[r²SCAN] amorphous In-Ga-Zn oxide (In:Ga:Zn = 3:1:2), Zn atom (bonded to 4 O; 2.73 Å from the defect) at an O vacancy (charge +2; the missing O was bonded to 2 In and 1 Zn; nearest metals Zn at 2.2 Å, In at 2.3 Å, In at 2.4 Å, Zn at 2.7 Å and In at 3.0 Å) (remark: not checked against measurements; a learned potential made the glass; includes a lasting rearrangement of the glass; without the cell's charged background, about 0.2 eV higher per unit of positive charge; with the core hole its sign may differ): initial-state Zn 1s binding-energy shift (relative to its element's mean in the defect-free film) = -0.15 eV, initial-state Zn 1s binding-energy shift (relative to the same atom without the defect) = 0.22 eV
[r²SCAN] amorphous oxide with a metal composition of In:Ga:Zn = 1:2:1, Zn atom (bonded to 3 O; to 4 O without the defect; 1.83 Å from the defect) at an O vacancy (charge 0; the missing O was bonded to 1 In, 1 Ga and 1 Zn; nearest metals Ga at 1.6 Å, Zn at 1.8 Å, In at 2.5 Å, Zn at 3.2 Å and Ga at 3.3 Å) (remark: not checked against measurements; a learned potential made the glass; with the core hole its sign may differ): initial-state Zn 1s binding-energy shift (relative to its element's mean in the defect-free film) = 0.66 eV, initial-state Zn 1s binding-energy shift (relative to the same atom without the defect) = 0.57 eV
[r²SCAN] a-InZnO (In:Zn = 1:3), Zn atom (bonded to 4 O; 3.43 Å from the defect) at an O vacancy (charge 0; the missing O was bonded to 2 In and 1 Zn; nearest metals In at 2.0 Å, In at 2.1 Å, Zn at 2.6 Å, Zn at 2.8 Å and Zn at 3.4 Å) (remark: not checked against measurements; a learned potential made the glass; it may ionize in a larger cell; with the core hole its sign may differ): initial-state Zn 1s binding-energy shift (relative to its element's mean in the defect-free film) = -0.08 eV, initial-state Zn 1s binding-energy shift (relative to the same atom without the defect) = 0.08 eV
[r²SCAN] amorphous In-Zn oxide (In:Zn = 1:2), Zn atom (bonded to 4 O; 3.97 Å from the defect) at an O vacancy with one H 2.6 Å away (charge -1; as H on metal; the missing O was bonded to 2 In and 1 Zn; the metals nearest to the vacant site are Zn at 1.7 Å, In at 1.7 Å, In at 1.9 Å, In at 3.2 Å and Zn at 3.7 Å) (remark: not checked against measurements; a learned potential made the glass; metals trap two of the electrons, and in HSE06 such forms are almost never as stable as charge +1; without the cell's charged background, about 0.2 eV higher per unit of positive charge; with the core hole its sign may differ): initial-state Zn 1s binding-energy shift (relative to its element's mean in the defect-free film) = 0.25 eV, initial-state Zn 1s binding-energy shift (relative to the same atom without the defect) = 0.12 eV
[r²SCAN] a-GaZnO (Ga:Zn = 2:1), Zn atom (bonded to 5 O; 3.62 Å from the defect) at an O vacancy holding one H (charge -1; as H on metal; the missing O was bonded to 2 Ga and 1 Zn; nearest metals Ga at 1.4 Å, Zn at 1.8 Å, Ga at 2.2 Å, Ga at 3.1 Å and Ga at 3.2 Å) (remark: not checked against measurements; a learned potential made the glass; metals trap two of the electrons; without the cell's charged background, about 0.2 eV higher per unit of positive charge; with the core hole its sign may differ): initial-state Zn 1s binding-energy shift (relative to its element's mean in the defect-free film) = 0.35 eV, initial-state Zn 1s binding-energy shift (relative to the same atom without the defect) = 0.08 eV
[r²SCAN] amorphous oxide with a metal composition of In:Ga:Zn = 1:1:2, Zn atom (bonded to 4 O; 3.60 Å from the defect) at interstitial H (charge +1; as a hydroxyl; nearest metals Zn at 2.4 Å, Zn at 2.6 Å, Ga at 2.6 Å, In at 2.8 Å and Ga at 2.8 Å) (remark: not checked against measurements; a learned potential made the glass; without the cell's charged background, about 0.2 eV higher per unit of positive charge; with the core hole its sign may differ): initial-state Zn 1s binding-energy shift (relative to its element's mean in the defect-free film) = 0.07 eV, initial-state Zn 1s binding-energy shift (relative to the same atom without the defect) = 0.15 eV
[r²SCAN] a-GaZnO (Ga:Zn = 1:5), Zn atom (neighbours O at 1.92 and 2.05 Å; H at 1.77 Å; nearest metal Zn at 2.35 Å; 1.53 Å from the defect) at an O vacancy with one H 2.6 Å away (charge -1; as H on metal; the missing O was bonded to 1 Ga and 2 Zn; the metals nearest to the vacant site are Zn at 1.4 Å, Zn at 1.5 Å, Zn at 1.8 Å, Ga at 2.5 Å and Zn at 2.9 Å) (remark: not checked against measurements; a learned potential made the glass; it may ionize in a larger cell; metals trap two of the electrons, and in HSE06 such forms are almost never as stable as charge +1; without the cell's charged background, about 0.2 eV higher per unit of positive charge; with the core hole its sign may differ): initial-state Zn 1s binding-energy shift (relative to its element's mean in the defect-free film) = 1.27 eV, initial-state Zn 1s binding-energy shift (relative to the same atom without the defect) = 1.23 eV
[r²SCAN] amorphous In-Ga-Zn oxide (In:Ga:Zn = 1:4:1), Zn atom (bonded to 4 O and 1 H; to 5 O without the defect; 1.76 Å from the defect) at an O vacancy holding one H (charge +1; as H on metal; the missing O was bonded to 1 In, 2 Ga and 1 Zn; nearest metals Ga at 1.8 Å, Zn at 2.1 Å, Ga at 2.3 Å, In at 2.4 Å and Ga at 3.5 Å) (remark: not checked against measurements; a learned potential made the glass; without the cell's charged background, about 0.2 eV higher per unit of positive charge; with the core hole its sign may differ): initial-state Zn 1s binding-energy shift (relative to its element's mean in the defect-free film) = 0.27 eV, initial-state Zn 1s binding-energy shift (relative to the same atom without the defect) = 0.60 eV